DFT results

bcc potassium / DFT-PBEsol / average DOS within approximately ±0.2 eV of the Fermi level 0.740 states/eV per atom / average v_F 8.282 10⁵ m/s / G_VRH 1.31 GPa / Young's modulus (Voigt–Reuss–Hill average) 3.53 GPa / C11 4.23 GPa / C12 3.53 GPa [measured: shear modulus = 1.3 GPa (bcc), Young's modulus = 3.6 GPa (bcc), C11 = 3.7 GPa (bcc, single crystal, 298 K), C12 = 3.14 GPa (cubic, single crystal, 295 K)]
Heusler ScPd2Al (space group Fm-3m, No. 225), constrained to the ScPd2Ga lattice / AM05 / average DOS within approximately ±0.2 eV of the Fermi level 0.475 states/eV per atom / average v_F 6.326 10⁵ m/s
B2 cobalt aluminide / DFT-r2SCAN / average DOS within approximately ±0.2 eV of the Fermi level 0.344 states/eV per atom / direction-averaged Drude plasma frequency 3.814 eV / direction-averaged resistivity scaling figure of merit (ρ_0λ) 19.51 10⁻¹⁶ Ω m²
L12 TaCo3 (space group Pm-3m), +1% uniaxial strain along [001] / DFT-r2SCAN / average DOS within approximately ±0.2 eV of the Fermi level 0.691 states/eV per atom / average v_F 3.003 10⁵ m/s / direction-averaged Drude plasma frequency 4.416 eV / free-carrier plasma energy in the ab plane 4.391 eV / bare c-axis plasma frequency ω_p,c 4.466 eV / direction-averaged resistivity scaling figure of merit (ρ_0λ) 10.84 10⁻¹⁶ Ω m²